DFT results

Within DFT (PBEsol), Sr₂Ag₃ (space group Immm) is found to have a longitudinal wave speed c_L in a polycrystal of 3.224 km s⁻¹, an isotropic aggregate V_S of 1.575 km s⁻¹ and a θ_D from the mean sound velocity of 177.2 K.